DFT results

Crystal; Case; Method; Remark; Result
noncentrosymmetric orthorhombic Pca2₁ polymorph of HfO2; (101) layer biaxially strained by +3%; r2SCAN+rVV10; -; "mean Hf charge state from Bader partitioning, positive for electron loss 2.74 e; mean O charge state from Bader partitioning, positive for electron loss -1.37 e"
low-density a-InGaZnO4 model with ρ = 5.24 g·cm⁻³; "In atom (bonded to 4 O; 3.97 Å from the defect) at an O vacancy holding one H (charge +1; as H on metal; the missing O was bonded to 2 Ga and 1 Zn; nearest metals Ga at 1.8 Å, Ga at 2.1 Å, Zn at 2.7 Å, In at 3.6 Å and In at 3.9 Å)"; r2SCAN meta-GGA; "such values missed their lab check, which had only other elements; a learned potential made the glass"; "indium-115 quadrupolar coupling C_Q 282 MHz; quadrupolar asymmetry 0.51"